formula & functional & remark & adsorption energy, with more negative values meaning stronger binding [eV] \\
\hline
HI* on Al-terminated RuAl(100) & r2SCAN+rVV10//rev-vdW-DF2 & the same calculation in rev-vdW-DF2 missed its lab check & -0.35 \\